DFT results

H-covered Si(001)-2×1, with one P atom just under the site, reaction Si2H6(g) + H* → SiH3* + SiH4(g) (exchange with a surface group; the molecule's Si atom gives one of its own H atoms to the leaving group, and takes the surface's) at a surface Si atom, 2.36 nm² cell by rev-vdW-DF2//r2SCAN+rVV10 (remark: not checked against measurements) => activation energy with respect to the adsorbed reactant 1.79 eV, transition-state energy relative to the separated reactants 1.45 eV, reverse reaction barrier relative to the adsorbed product state 1.91 eV, energetic span δE, max(E$_j$ − E$_i$) with state j after state i, desorption included 1.79 eV